Calculated properties

[HSE] AlCoIrV in F4̄3m, no. 216, (110) facet, 4.2 Å thick film: density of states N(E) averaged over approximately EF ± 0.2 eV = 0.302 states/eV per atom, electron spin polarization in an energy window around EF = 14.88 %, maximum site-projected spin moment = 1.738 Bohr magnetons
[HISS] orthorhombic BiO₄V, (010) facet, 11.9 Å thick film: calculated Eg = 4.55 eV